First-principles data

Compound & System & Functional & Remark & Result \\
\hline
the reaction CH2NH* → CHNH* + H* on Si-terminated Mo5Si3(110) & - & optB88-vdW//rev-vdW-DF2 & not checked against measurements & reaction energy relative to isolated adsorbed species, without coadsorbate interactions 0.23 eV \\
Al,Ce-codoped polar orthorhombic (Pca2_1) HfO2 with Al on 6.25% and Ce on 3.12% of the cation sites and compensating vacancies on 1.56% of the O sites & fully relaxed, single Hf29Al2CeO63 SQS & HSE06 & not checked against measurements & a-axis lattice constant 5.246 Å; cell parameter b 5.027 Å; unit-cell edge c 5.050 Å \\
a-SiO2 with 4.1 surface OH sites per nm² & band of the O-H stretch of OH bonded to Si (2 modes per cell) at the reacting site after the step O-H* + O-HfCl3* → (O)2HfCl2* + HCl (earlier: HfCl4 binds at O-H and loses Cl as HCl), cell area 1.5 nm² & PBEsol & such values missed their lab check in r2SCAN+rVV10; one small patch, and a learned potential made the glass; the product may have lower forms & harmonic freq. (intensity-weighted avg.) 3732 cm⁻¹ \\
reaction Rh(CH3C(O)CC(CH3)O)(acac)2* → Rh(acac)2* + CH3C(O)CC(CH3)O* on Al/Rh-terminated RhAl(110) & acac: acetylacetonate & r²SCAN+rVV10//rev-vdW-DF2 & this method puts whole depositions too far uphill; the surface itself rearranges; close to its periodic image, so may depend on the cell's size & reaction energy relative to isolated adsorbed species, without coadsorbate interactions -0.44 eV \\